Computed values

DFT-r2SCAN gives cubic Ta$_{3}$Te [Pm-3n, No. 223] an energy of formation of 0.05 eV per atom. DFT-HSE06 gives InHfF5 [Imm2] (on the lattice of InTiF5) a calculated band gap of 4.15 eV. GLLB-SC predicts that orthorhombic H$_{5}$NBr$_{2}$ [Imm2, No. 44] (on the lattice of H5NCl2) has a calculated smallest direct gap of 7.846 eV. DFT-PBEsol predicts that cubic LiZrRuSb [F-43m, No. 216] (remark: without LO-TO splitting) has a top optical phonon of 391 cm⁻¹. BLYP gives hcp Ag [P63/mmc] a calculated band gap of 0.00 eV. Experiment gives Ag (phase not stated) a band gap of 0 eV (a metal, no gap). DFT-r2SCAN predicts that rhombohedral BaCaSe$_{2}$ [R-3m, No. 166] has a density of 4.461 g/cm³, a mean distance to the nearest neighbour of 3.097 Å, a lattice constant a of 4.444 Å, a lattice constant c of 21.90 Å and a mean distance from the Se site to its 6 nearest neighbours of 3.152 Å. EAM (force field) predicts that cubic CoNi$_{7}$ [Fm-3m, No. 225] has a bulk modulus of 180 GPa. DFT-PBEsol predicts that rhombohedral Sr$_{7}$CaN$_{4}$ [R3m, No. 160] has an elastic constant C44 of 2.51 GPa and a Poisson's ratio (Hill average) of 0.320. DFT-PBEsol gives tetragonal MnAl [P4/mmm, No. 123] a volume of 12.4 Å³ per atom. DFT-r2SCAN predicts that wurtzite-derived Zn$_{2}$PN$_{3}$ (-1% biaxial strain in the (010) plane) (remark: without LO-TO splitting) has a top optical phonon of 1004 cm⁻¹. r2SCAN0+SOC gives cubic BaSrZnTeO$_{6}$ [F-43m, No. 216] a calculated band gap of 4.47 eV. AM05 predicts that monoclinic MgHgO$_{2}$ [C2/c, No. 15] has a volume of 13.0 Å³ per atom.